{"compound": "Rh(111): CCCC* → 2 C2*", "method": "optB88-vdW//rev-vdW-DF2", "remark": "not checked against measurements", "ΔEr (each adsorbed species calculated separately) [eV]": 0.24}
{"compound": "Si(110) surface with all other surface sites capped by H", "system": "reaction SnCl2(g) → SnCl2* (addition to dangling bonds; the Sn atom bridges the two sites) at two bonded surface atoms (bare Si and bare Si), 1.25 nm² cell", "method": "HSE06-D3(BJ)//r2SCAN+rVV10 with a CCSD(T) cluster correction", "remark": "not checked against measurements", "energy of reaction, from isolated reactants to product [eV]": -1.17}
{"compound": "model SiOCH: methylated a-SiO2, 2.8 Si-CH3 nm⁻², 1.4 OH nm⁻²", "system": "reaction O-H* + Ru(dmpd)2 → O-Ru(dmpd)* + Hdmpd (Ru(dmpd)2 = bis(2,4-dimethylpentadienyl)ruthenium), 1.45 nm² cell", "method": "ωB97M-V//r2SCAN+rVV10", "remark": "not checked against measurements; one patch of a glass that a learned potential made; the slab may have a lower form", "reaction energy to the adsorbed products, relative to the separated reactants [eV]": -0.57, "ΔE_rxn (separated reactants → separated products) [eV]": 0.95, "ΔE_des (gaseous product) [eV]": 1.52}
{"compound": "fragmentation of adsorbed RuCl2(CO) into RuCl2 and CO adspecies on Al-terminated RuAl(100)", "method": "rev-vdW-DF2", "remark": "this method puts whole depositions too far uphill", "ΔEr (each adsorbed species calculated separately) [eV]": 1.60}
{"compound": "reaction CCCHCHCC* + O* → CCCHCCC* + OH* on the Mo(321) surface", "method": "RPBE//rev-vdW-DF2", "remark": "not checked against measurements", "ΔEr (each adsorbed species calculated separately) [eV]": 0.89}
{"compound": "bare C54-TiSi2(001)", "system": "reaction [CH3O]* + Hf(NMe2)4 → NMe2* + [CH3O]Hf(NMe2)3 (Hf(NMe2)4 = tetrakis(dimethylamido)hafnium) at a full inhibitor layer of trimethoxy(propyl)silane (bound by Si(nPr)(OMe)3 → SiC5H13O2* + CH3O*; 1.3 per nm²), 1.57 nm² cell", "method": "rev-vdW-DF2//r2SCAN+rVV10", "remark": "not checked against measurements; the separated products may be too high; the slab has a lower form", "ΔE_rxn (separated reactants → separated products) [eV]": 0.31}
{"compound": "OH-terminated amorphous HfO2 (6.7 OH nm⁻²)", "system": "reaction O-H* + HfCp2Me2 → O-Hf(C5H5)2Me* + CH4 (HfCp2Me2 = bis(cyclopentadienyl)dimethylhafnium) at a full inhibitor layer of butanethiol (bound by BuSH + OH* → C4H9S* + H2O; 3.3 per nm²), 1.19 nm² cell", "method": "HSE06-D3(BJ)//r2SCAN+rVV10", "remark": "not checked against measurements; a surface atom is drawn up, over an unknown barrier; one patch of a glass that a learned potential made", "reaction energy to the adsorbed products, relative to the separated reactants [eV]": -0.46}
{"compound": "the reaction Mo(NH)Cl3* → Mo(HCl)NCl2* on Mo/N-terminated β-Mo2N(001)", "method": "r2SCAN+rVV10//rev-vdW-DF2", "remark": "this method puts whole depositions too far uphill; the program warned about an electronic state; a bond is so stretched that an adsorbate may be little more than its pieces", "ΔEr (each adsorbed species calculated separately) [eV]": 2.15}
{"compound": "the reaction BOCH(CH2N(CH3)2)(CH3)* → dmap* + B* on Ni(111)", "system": "dmap: 1-dimethylamino-2-propoxide", "method": "optB88-vdW//rev-vdW-DF2", "remark": "not checked against measurements", "ΔEr (each adsorbed species calculated separately) [eV]": 1.36}
{"compound": "the reaction CH2* → CH* + H* on W(110)", "method": "r2SCAN+rVV10//rev-vdW-DF2", "remark": "not checked against measurements", "ΔEr (each adsorbed species calculated separately) [eV]": -1.08}
{"compound": "amorphous Si3N4 with 4.3 NH2 and 4.3 NH per nm²", "system": "reaction N-H* + Si2Cl6 → N-Si(SiCl3)Cl2* + HCl, 1.16 nm² cell", "method": "ωB97M-V//r2SCAN+rVV10", "remark": "not checked against measurements; its edge-sharing tetrahedra may be unusually reactive; one patch of a glass that a learned potential made; the slab has a lower form", "ΔE_rxn (separated reactants → separated products) [eV]": -0.47}
{"compound": "surface reaction RhH(ads) + H(ads) → Rh(ads) + H2(ads) on RhAl(110), Al/Rh-terminated", "method": "r2SCAN+rVV10//rev-vdW-DF2", "remark": "this method puts whole depositions too far uphill", "ΔEr (each adsorbed species calculated separately) [eV]": 0.46}
{"compound": "CH2NC(CH3)NCH* → CHNC(CH3)NCH* + H* on Al/Co-terminated CoAl(110)", "method": "RPBE//rev-vdW-DF2", "remark": "not checked against measurements", "ΔEr (each adsorbed species calculated separately) [eV]": -0.27}
{"compound": "SiH3Cl* → SiH2Cl* + H* step on the Si-terminated RhSi(011) slab (MnP prototype, axes b < a < c)", "method": "optB88-vdW//rev-vdW-DF2", "remark": "not checked against measurements", "ΔEr (each adsorbed species calculated separately) [eV]": -1.06}
{"compound": "the reaction H2* → 2 H* on Ir(111) precovered with 15.5 Zn per nm²", "system": "1.03 nm² cell", "method": "RPBE//rev-vdW-DF2", "remark": "not checked against measurements", "ΔEr (each adsorbed species calculated separately) [eV]": 1.08}
{"compound": "fragmentation of adsorbed Al(C2H5)Cl into AlCl and C2H5 adspecies on Al-terminated Al3Ta(110)", "method": "rev-vdW-DF2", "remark": "this method puts whole depositions too far uphill", "ΔEr (each adsorbed species calculated separately) [eV]": 0.65}